Calculated properties

- BaNa2Mg [Fm-3m, #225]: HSE06 hybrid DFT (remark: without LO-TO splitting) highest-frequency Γ mode without LO–TO splitting 134 cm^-1